First-principles data

DFT-PBE run on beta-cristobalite SiO2 (space group I-42d, no. 122), aluminum replacing silicon, doped at 1 in 8, biaxially strained by +1% in the (001) plane finished: lattice constant a = 5.092 angstrom, lattice parameter c = 7.569 angstrom, mean distance between the dopant and its 4 nearest neighbours = 1.740 angstrom, relative change in volume per atom = 3.179 %
PW91 run on tetragonal Bi2O2Se(100) slab (space group I4/mmm, no. 139), d_slab = 3.9 Å (remark: doubtful: it includes the strain energy of another functional's geometry) finished: surface energy = 0.3 J/m^2
DFT-PBE run on rhombohedral Al2PAs (space group R-3m, no. 166), neutral aluminum vacancy, 52-atom cell, μ_i = μ_i(pure element) (remark: doubtful) finished: formation energy = 1.4 eV
DFT (r2SCAN) run on zinc-blende SiGe (space group F-43m), (110) surface, 9.8 Å film, hydrogen-capped finished: ionization potential (IP) = 4.6 eV
DFT-PBEsol run on cubic CdZn3Te4 (space group P-43m, no. 215) finished: atomic volume = 29 A^3/atom
BLYP run on monoclinic MoTi5N6(100) slab (space group C2/m, no. 12), d_slab = 4.5 Å finished: theoretical band gap = 0.0 eV
DFT-PBE run on monoclinic PdPt2IrSi4 (space group Pm, no. 6) finished: near-Fermi-level density of states (DOS, window half-width ≈ 0.4 eV) = 0.246 states/eV per atom
DFT-PBEsol run on Pd3Pt5 (space group I4/mmm) finished: mixing enthalpy (reference states: Pt and Pd, both in space group Fm-3m) = -26.26 meV atom⁻¹
DFT-PBEsol run on TiNbCu2 (space group P4mm), (110) surface, 4.4 Å film finished: surface energy = 2.1 J/m^2
DFT-PBEsol run on Pt4SSe7, vanadium replacing platinum (site 1 of 3) in a sheet, 1 of 8 replaced (remark: doubtful) finished: conduction band minimum below the vacuum level = 4.6 eV
PBEsol+D3(BJ) run on monoclinic Sn2S3Se (space group Pm, no. 6), free-standing 2D crystal, 4 ML (remark: doubtful: it includes the strain energy of another functional's geometry) finished: cleaving energy = 0.6 J/m^2
MACE-MPA-0 (machine-learned potential) run on orthorhombic BiGaFeMn(100) slab (space group Pmn21, no. 31), d_slab = 4.1 Å finished: surface energy = 0.7 J/m^2